compound; symmetry; theory; result
BaLaSe₂; No. 194; r2SCAN+rVV10; "EFG tensor eigenvalue V_zz for Ba -5.88 ×10²¹ V/m²; asymmetry parameter η of the Ba EFG tensor 0.00; unsigned quadrupole coupling constant (QCC) of Ba 33.5 MHz; maximum barium nuclear quadrupole resonance (NQR) frequency 16.8 MHz; EFG tensor eigenvalue V_zz for La 1.30 ×10²¹ V/m²; asymmetry parameter η of the La EFG tensor 0.00"
KTl2BiBr6; R3; r2SCAN+rVV10; "EFG tensor eigenvalue V_zz for K 1.15 ×10²¹ V/m²; asymmetry parameter η of the K EFG tensor 0.00; unsigned quadrupole coupling constant (QCC) of K 1.68 MHz; maximum potassium nuclear quadrupole resonance (NQR) frequency 0.838 MHz; EFG tensor eigenvalue V_zz for Bi 0.42 ×10²¹ V/m²; asymmetry parameter η of the Bi EFG tensor 0.00"
Ba₂SrBiO₆; No. 148; DFT (r2SCAN); "EFG tensor eigenvalue V_zz for Ba 6.63 ×10²¹ V/m²; asymmetry parameter η of the Ba EFG tensor 0.00; unsigned quadrupole coupling constant (QCC) of Ba 37.8 MHz; maximum barium nuclear quadrupole resonance (NQR) frequency 18.9 MHz; EFG tensor eigenvalue V_zz for Sr 3.74 ×10²¹ V/m²; asymmetry parameter η of the Sr EFG tensor 0.00"
Cs4AuSF; I4mm; r2SCAN+rVV10; "EFG tensor eigenvalue V_zz for S -1.75 ×10²¹ V/m²; asymmetry parameter η of the S EFG tensor 0.00; unsigned quadrupole coupling constant (QCC) of S 2.93 MHz; maximum sulfur nuclear quadrupole resonance (NQR) frequency 1.47 MHz; EFG tensor eigenvalue V_zz for F 1.36 ×10²¹ V/m²; asymmetry parameter η of the F EFG tensor 0.00"
η-W₆Fe₆C; -; DFT (r2SCAN); "EFG tensor eigenvalue V_zz for W 9.87 ×10²¹ V/m²; asymmetry parameter η of the W EFG tensor 0.29; EFG tensor eigenvalue V_zz for C 0.00 ×10²¹ V/m²"
Na₂TiO₂F; No. 12; r2SCAN+U; "EFG tensor eigenvalue V_zz for Ti -4.02 ×10²¹ V/m²; asymmetry parameter η of the Ti EFG tensor 0.98; unsigned quadrupole coupling constant (QCC) of Ti 24.0 MHz; maximum titanium nuclear quadrupole resonance (NQR) frequency 4.61 MHz; EFG tensor eigenvalue V_zz for F 0.72 ×10²¹ V/m²; asymmetry parameter η of the F EFG tensor 0.33"
Ce₂Ru₂Sn; No. 65; DFT (r2SCAN); "EFG tensor eigenvalue V_zz for Ru -17.6 ×10²¹ V/m²; asymmetry parameter η of the Ru EFG tensor 0.28; unsigned quadrupole coupling constant (QCC) of Ru 196 MHz; maximum ruthenium nuclear quadrupole resonance (NQR) frequency 57.9 MHz; EFG tensor eigenvalue V_zz for Sn -23.1 ×10²¹ V/m²; asymmetry parameter η of the Sn EFG tensor 0.08"
La6Ru2RhPt; R3; DFT (r2SCAN); "EFG tensor eigenvalue V_zz for Rh -7.77 ×10²¹ V/m²; asymmetry parameter η of the Rh EFG tensor 0.00"
PdCuGa₅; No. 15; DFT (r2SCAN); "EFG tensor eigenvalue V_zz for Pd -2.49 ×10²¹ V/m²; asymmetry parameter η of the Pd EFG tensor 0.29; unsigned quadrupole coupling constant (QCC) of Pd 39.8 MHz; maximum palladium nuclear quadrupole resonance (NQR) frequency 11.7 MHz; EFG tensor eigenvalue V_zz for Cu 1.88 ×10²¹ V/m²; asymmetry parameter η of the Cu EFG tensor 0.40"
KNbSi₂O₇; No. 100; DFT (r2SCAN); "EFG tensor eigenvalue V_zz for K -0.61 ×10²¹ V/m²; asymmetry parameter η of the K EFG tensor 0.17; unsigned quadrupole coupling constant (QCC) of K 0.884 MHz; maximum potassium nuclear quadrupole resonance (NQR) frequency 0.444 MHz"
CoSbAsO6; P-31c; r2SCAN+U; "EFG tensor eigenvalue V_zz for O -12.4 ×10²¹ V/m²; asymmetry parameter η of the O EFG tensor 0.51; unsigned quadrupole coupling constant (QCC) of O 7.67 MHz; maximum oxygen nuclear quadrupole resonance (NQR) frequency 2.20 MHz"
CaMg₅Zn₂; No. 71; DFT (r2SCAN); "EFG tensor eigenvalue V_zz for Ca 1.80 ×10²¹ V/m²; asymmetry parameter η of the Ca EFG tensor 0.20; unsigned quadrupole coupling constant (QCC) of Ca 1.78 MHz; maximum calcium nuclear quadrupole resonance (NQR) frequency 0.380 MHz; EFG tensor eigenvalue V_zz for Zn 3.49 ×10²¹ V/m²; asymmetry parameter η of the Zn EFG tensor 0.17"
Ba₃ZnRuIrO₉; No. 164; DFT (r2SCAN); "EFG tensor eigenvalue V_zz for Ru -0.85 ×10²¹ V/m²; asymmetry parameter η of the Ru EFG tensor 0.32; unsigned quadrupole coupling constant (QCC) of Ru 9.40 MHz; maximum ruthenium nuclear quadrupole resonance (NQR) frequency 2.77 MHz"
MgPd6Sn; P4/mmm; DFT (r2SCAN); "EFG tensor eigenvalue V_zz for Mg -0.25 ×10²¹ V/m²; asymmetry parameter η of the Mg EFG tensor 0.00; unsigned quadrupole coupling constant (QCC) of Mg 1.20 MHz; maximum magnesium nuclear quadrupole resonance (NQR) frequency 0.360 MHz; EFG tensor eigenvalue V_zz for Sn 1.83 ×10²¹ V/m²; asymmetry parameter η of the Sn EFG tensor 0.00"
LaSbTe; No. 129; r2SCAN+rVV10; "EFG tensor eigenvalue V_zz for La 2.60 ×10²¹ V/m²; asymmetry parameter η of the La EFG tensor 0.00; unsigned quadrupole coupling constant (QCC) of La 12.9 MHz; maximum lanthanum nuclear quadrupole resonance (NQR) frequency 2.77 MHz; EFG tensor eigenvalue V_zz for Sb -47.0 ×10²¹ V/m²; asymmetry parameter η of the Sb EFG tensor 0.00"
Na₂Pb₂Ge₂O₇; No. 147; DFT (r2SCAN); "EFG tensor eigenvalue V_zz for Ge 10.8 ×10²¹ V/m²; asymmetry parameter η of the Ge EFG tensor 0.00; unsigned quadrupole coupling constant (QCC) of Ge 51.2 MHz; maximum germanium nuclear quadrupole resonance (NQR) frequency 8.54 MHz"
Tl₃Bi₃TiS₈; No. 166; r2SCAN+rVV10; "EFG tensor eigenvalue V_zz for Ti 0.42 ×10²¹ V/m²; asymmetry parameter η of the Ti EFG tensor 0.00; unsigned quadrupole coupling constant (QCC) of Ti 2.52 MHz; maximum titanium nuclear quadrupole resonance (NQR) frequency 0.540 MHz"
Y6SnS4; Cmcm; DFT (r2SCAN); "EFG tensor eigenvalue V_zz for Sn -12.1 ×10²¹ V/m²; asymmetry parameter η of the Sn EFG tensor 0.61"
NiPt4Cu3; I4/mmm; DFT (r2SCAN); "EFG tensor eigenvalue V_zz for Ni 2.03 ×10²¹ V/m²; asymmetry parameter η of the Ni EFG tensor 0.00; unsigned quadrupole coupling constant (QCC) of Ni 7.95 MHz; maximum nickel nuclear quadrupole resonance (NQR) frequency 3.97 MHz"
BaCeCl₄; No. 15; r2SCAN+U; "EFG tensor eigenvalue V_zz for Ba 5.90 ×10²¹ V/m²; asymmetry parameter η of the Ba EFG tensor 0.34; unsigned quadrupole coupling constant (QCC) of Ba 33.6 MHz; maximum barium nuclear quadrupole resonance (NQR) frequency 17.1 MHz"
DyBe₁₃; No. 226; DFT (r2SCAN); EFG tensor eigenvalue V_zz for Dy 0.00 ×10²¹ V/m²
TlSmSe₂; No. 166; r2SCAN+rVV10; "EFG tensor eigenvalue V_zz for Tl -5.39 ×10²¹ V/m²; asymmetry parameter η of the Tl EFG tensor 0.00; EFG tensor eigenvalue V_zz for Se 2.38 ×10²¹ V/m²; asymmetry parameter η of the Se EFG tensor 0.00"
Ag3Zn2; C2/m; DFT (r2SCAN); "EFG tensor eigenvalue V_zz for Zn -0.85 ×10²¹ V/m²; asymmetry parameter η of the Zn EFG tensor 0.92; unsigned quadrupole coupling constant (QCC) of Zn 2.52 MHz; maximum zinc nuclear quadrupole resonance (NQR) frequency 0.674 MHz"
K3ZnMn2F9; P-3m1; r2SCAN+U; "EFG tensor eigenvalue V_zz for Zn 0.143 ×10²¹ V/m²; asymmetry parameter η of the Zn EFG tensor 0.00; unsigned quadrupole coupling constant (QCC) of Zn 0.423 MHz; maximum zinc nuclear quadrupole resonance (NQR) frequency 0.127 MHz; EFG tensor eigenvalue V_zz for Mn -0.087 ×10²¹ V/m²; asymmetry parameter η of the Mn EFG tensor 0.00"
La₂Ru₂Ga₂C; No. 12; DFT (r2SCAN); "EFG tensor eigenvalue V_zz for La -2.45 ×10²¹ V/m²; asymmetry parameter η of the La EFG tensor 0.31; unsigned quadrupole coupling constant (QCC) of La 12.2 MHz; maximum lanthanum nuclear quadrupole resonance (NQR) frequency 2.59 MHz; EFG tensor eigenvalue V_zz for Ru -0.88 ×10²¹ V/m²; asymmetry parameter η of the Ru EFG tensor 0.25"
NpSe₂Br₂; No. 12; r2SCAN+rVV10; "EFG tensor eigenvalue V_zz for Br -9.86 ×10²¹ V/m²; asymmetry parameter η of the Br EFG tensor 0.78; unsigned quadrupole coupling constant (QCC) of Br 73.6 MHz; maximum bromine nuclear quadrupole resonance (NQR) frequency 40.3 MHz"
YSc2Mg; Immm; DFT (r2SCAN); "EFG tensor eigenvalue V_zz for Y -3.64 ×10²¹ V/m²; asymmetry parameter η of the Y EFG tensor 0.72; EFG tensor eigenvalue V_zz for Sc 1.23 ×10²¹ V/m²; asymmetry parameter η of the Sc EFG tensor 0.70; unsigned quadrupole coupling constant (QCC) of Sc 6.54 MHz; maximum scandium nuclear quadrupole resonance (NQR) frequency 1.33 MHz"
ScNb₄S₈; No. 194; DFT (r2SCAN); "EFG tensor eigenvalue V_zz for Sc -3.35 ×10²¹ V/m²; asymmetry parameter η of the Sc EFG tensor 0.00; unsigned quadrupole coupling constant (QCC) of Sc 17.8 MHz; maximum scandium nuclear quadrupole resonance (NQR) frequency 3.82 MHz"
SrAu4; I4/mmm; DFT (r2SCAN); "EFG tensor eigenvalue V_zz for Sr -5.86 ×10²¹ V/m²; asymmetry parameter η of the Sr EFG tensor 0.00; unsigned quadrupole coupling constant (QCC) of Sr 43.2 MHz; maximum strontium nuclear quadrupole resonance (NQR) frequency 7.20 MHz"
HoCoB₅O₁₀; No. 14; r2SCAN+U; "EFG tensor eigenvalue V_zz for Co 7.18 ×10²¹ V/m²; asymmetry parameter η of the Co EFG tensor 0.65; unsigned quadrupole coupling constant (QCC) of Co 72.9 MHz; maximum cobalt nuclear quadrupole resonance (NQR) frequency 14.9 MHz"
EuSc₂Te₄; No. 10; r2SCAN+rVV10; "EFG tensor eigenvalue V_zz for Eu -4.26 ×10²¹ V/m²; asymmetry parameter η of the Eu EFG tensor 0.48; unsigned quadrupole coupling constant (QCC) of Eu 93.1 MHz; maximum europium nuclear quadrupole resonance (NQR) frequency 26.8 MHz"
Sr5LaIn6; Cmmm; DFT (r2SCAN); "EFG tensor eigenvalue V_zz for La -1.62 ×10²¹ V/m²; asymmetry parameter η of the La EFG tensor 0.69; unsigned quadrupole coupling constant (QCC) of La 8.06 MHz; maximum lanthanum nuclear quadrupole resonance (NQR) frequency 1.64 MHz"